crystal	symmetry	method	result
Cu₄Mn₇O₁₆	No. 12	r2SCAN meta-GGA	atomic volume 10.2 Å³/atom
Ba₃O₇Th₂	No. 139	HSE06 hybrid DFT	calculated direct band gap 4.51 eV; calculated Eg (with SOC) 3.92 eV; D_calc 6.98 g/cc; energy relative to competing phases 89 meV/atom